- wurtzite AlN, substitutional As impurity at the N site ($\mathrm{As_{N}}$), charge +2, spin 1, about Cs symmetry, nucleus: N with 4 Al at 1.85 to 1.91 Å, 3.13 Å from the atom with the most spin, mean of 2 alike: HSE06 p-orbital spin population in the atom's PAW sphere 0.071 electrons
- SiO$_{2}$ (amorphous, 4.1 surface F per nm²), HfCl4 adsorbed, 1.45 nm² cell, gas at 10 Pa: transition-state theory on ωB97M-V//r²SCAN+rVV10 (remark: not checked against measurements; one patch of a glass that a learned potential made; the slab has a lower form) log10 of the equilibrium fractional coverage of the molecular (non-dissociated) precursor state at 250 °C, ignoring its reactions -7.0
- clean NiAl(110), C atom (bonded to 2 H, C and Ga; C-C 1.52 Å, C-Ga 1.99 Å) of intact adsorbed GaEt3, coverage 1.08 per nm²: r²SCAN on r²SCAN+rVV10 geometries (remark: at best metastable, as a reacted form is lower) initial-state Bader charge of C (no core hole) -0.30 e, q$_{Bader}$(C) with the core hole (hole charge included) -1.14 e, Bader electron gain ΔN of the adsorbate in response to core ionization (overestimates the transferred charge) 0.53
- gaseous Ge(SiH3)2, name: bis(silyl)germanium: ωB97M-V without VV10//ωB97X-D3(BJ) permanent electric dipole moment 0.61 D
- zinc-blende GaAs (space group F-43m), interstitial Au, with the pure elements as reservoirs: HSE06 (remark: a lower state may be missing; not checked against measurements) defect formation enthalpy with the Fermi energy at midgap 2.53 eV, stable charge state q at midgap E$_{F}$ 1 e, formation energy in the +1 charge state with the Fermi level at the valence band maximum 1.85 eV, formation energy in the -1 charge state with the Fermi level at the valence band maximum 4.31 eV
- outward diffusion of N at the Cu(111) surface, 2.0 N atoms/nm², from its most stable site up to 2.15 Å deep to that on the surface: RPBE + harmonic transition-state theory on rescaled rev-vdW-DF2 geometries and vibrations log10 k (k in s⁻¹) at 200 °C 10.7, log10 k (k in s⁻¹) at 300 °C 11.1, log10 k (k in s⁻¹) at 400 °C 11.4
- electron-impact fragmentation of MoF(OH) gas into the positive ion MoF⁺ and the negative ion OH⁻: r²SCAN-D4//ωB97X-D3(BJ) (remark: not checked against measurements) thermochemical reaction threshold ΔE(0 K) 10.76 eV
- gas-phase reaction TaCl4(NEtMe) → TaHCl4 + MeN=CHMe: ωB97M-V//PBE0-D3(BJ) (remark: not checked against measurements; the saddle lies below the separated products) Δ‡H at 298 K (one step) 152.9 kJ mol⁻¹, Gibbs free energy of activation at 298 K and 1 bar (one step) 157 kJ mol⁻¹, Gibbs free energy of activation at 500 K and 1 bar (one step) 159 kJ mol⁻¹, Gibbs free energy of activation at 700 K and 1 bar (one step) 161 kJ mol⁻¹
- InGaZnO$_{4}$ in a low-density amorphous state at 5.53 g/cm³, O atom (bonded to 3 In; 2.88 Å from the defect) at interstitial H (charge -1; as H on metal; nearest metals In at 1.8 Å, In at 2.3 Å, Ga at 3.2 Å, Zn at 3.5 Å and Ga at 3.5 Å): HSE06 on r²SCAN geometries (remark: such values missed their lab check; a learned potential made the glass; usually not the lowest form at this charge) ¹⁷O quadrupole coupling C_Q (eQV_zz/h) 5.49 MHz
- antiphase boundary on (0 1 1) with displacement vector 1/2[1 0 0] in fluorite NiSi2: r2SCAN largest Voronoi-vertex distance to the nearest nucleus 2.33 angstrom
- binding of Cl⁻ to [SnCl$_{2}$(H$_{2}$O)$_{2}$] in water to give [SnCl$_{3}$]⁻ and 2 H$_{2}$O: ωB97M-V/SMD//B3LYP-D4 with 12 explicit outer waters plus a DLPNO-CCSD(T) correction found without them (remark: the same calculation in ωB97M-V/SMD missed its lab check; the method's mean absolute error on like measurements is 2.3 log units) log10 K$_{assoc}$ at T = 25 °C 4.0
- bare W(110), Cl atom (bonded to 3 W of the surface; one of 3 alike) of reacted Si(nPr)Cl3 (split into C3H7Si (on W) and 3 × Cl (on W)), coverage 0.88 per nm²: RPBE ΔSCF on r²SCAN+rVV10 geometries (remark: not checked against measurements; other products may be lower) core-level Cl 2p3/2 binding-energy shift (relative to Cl bonded to Si in gaseous Si(nPr)Cl3, after adding the adsorbate-free surface's work function) -1.69 eV
- dissociation of adsorbed CHNH into adsorbed CNH and adsorbed H on the Si-terminated (021) surface of C49-TiSi$_{2}$ (indexed with a < c < b): rev-vdW-DF2 (remark: this method missed its lab check) activation energy from the adsorbed reactant 0.64 eV
- monoclinic ZrO2 (space group P21/c), Re on Zr's site, net spin 0 μB at charge -3 and 1 μB at charge -4, in a metastable form at charge -3: r2SCAN (remark: one charge is never the lowest (negative U); a lower electronic state was found) mass-weighted lattice relaxation ΔQ between the -3 and -4 charge states 2.40 amu^½ Å, largest atomic displacement between the -3 and -4 charge states 0.17 angstrom
- XeF$_{2}$ on the bare cobalt (0001) surface, coverage 1.19 per nm², reacted: split into Xe (unbound) and 2 × F (on Co), 2 Xe-F bonds opened: rev-vdW-DF2 shortest F-Co bond length between adsorbate and surface 2.02 angstrom
- a free-standing (-101) film of 8 cation layers cut from monoclinic (P21/c) HfO2, with 3 × (O replaced by 2 F) on each face per 35 Å² cell: r²SCAN on r²SCAN+rVV10 geometries (remark: not checked against measurements) surface energy (mean of both faces, relative to the crystal and free HF and H2O at 0 K) -1.03 J/m2, energy with respect to the bulk monoclinic (P21/c) phase and isolated HF and H$_{2}$O molecules at 0 K -279.1 meV per cation, surface reaction energy for HF on the bare film, per O swapped for 2 F with H$_{2}$O eliminated (negative if downhill) -1.910 eV, magnitude of the vacuum-level step across the film 0.01 eV